First-principles data

reaction Ni(PF3)4* → Ni(PF3)3* + PF3* on Ni/Si-terminated NiSi(111) precovered with 5.2 Cl per nm², cell cross-section 1.54 nm^2 by RPBE//rev-vdW-DF2 (remark: the barrier may be too high, as the path starts above the reactants' lowest state; the layer rearranges into a higher form than its reference, and a lower one may exist; the search may have missed a lower arrangement of the layer) → ETS − E(gas-phase reactant) 2.00 eV
reaction SiH2I2* → SiHI2* + H* on Si-terminated PtSi(011) (axes b < a < c) precovered with 3.8 CH3 per nm², cell cross-section 1.58 nm^2 by rev-vdW-DF2 (remark: this method missed its lab check on clean surfaces' barriers; any barrier to entering the layer is left out) → ETS − E(gas-phase reactant) -0.37 eV
SiH2I2(a) → SiHI2(a) + H(a) on Si-terminated NbSi2(10-12) predosed to a coverage of 16.3 F atoms/nm², cell cross-section 1.53 nm^2 by rev-vdW-DF2 (remark: this method missed its lab check on clean surfaces' barriers; the layer has a lower arrangement that the search missed; the surface itself rearranges; the layer rearranges into a higher form than its reference, and a lower one may exist; may include a further rebuilding of the surface; only an estimate, as no saddle converged) → ETS − E(gas-phase reactant) 1.73 eV
Co(CH2CHCH)(CO)3–H bond-breaking step Co(CH2CHCH2)(CO)3* → Co(CH2CHCH)(CO)3* + H* on Si-terminated CoSi2(111) with 2.7 N(CH3)2 nm⁻² preadsorbed, cell cross-section 1.49 nm^2 by r²SCAN+rVV10//rev-vdW-DF2 (remark: the same calculation in rev-vdW-DF2 missed its lab check on clean surfaces' barriers; any barrier to entering the layer is left out) → ETS − E(gas-phase reactant) -0.62 eV